Computed values

With rigid-ion Morse (force field), we obtain for zinc orthosilicate in Fd-3m, #227 an energy relative to the Pbam phase of -197.6 meV atom⁻¹.
Calculations on LiNbSe3 in C2/c with r²SCAN yield an atomic volume of 22.2 A^3/atom.